First-principles data

We ran r²SCAN on Sm5Ni3C [P21/m] and found that its formation energy is -0.3 eV per atom. When Ta4FeSi [P4/mcc] is calculated with r²SCAN, the formation energy is -0.3 eV per atom. When Ba2CrRuO6 [Fm-3m] is calculated with r²SCAN, the formation energy is -2.4 eV per atom. We ran r²SCAN on NaSnN [P63mc] and found that its formation energy is -0.2 eV per atom. We ran r2SCAN+rVV10 on BiGaTiS5 [P212121] and found that its formation energy is -0.9 eV per atom. When CoI2O9 [P-3c1] is calculated with r2SCAN+U, the formation energy is -0.2 eV per atom. When TlSe-type TlInS2 is calculated with r²SCAN, the formation energy is -0.7 eV per atom. When AlBO3 [P21/c] is calculated with r²SCAN, the formation energy is -2.9 eV per atom.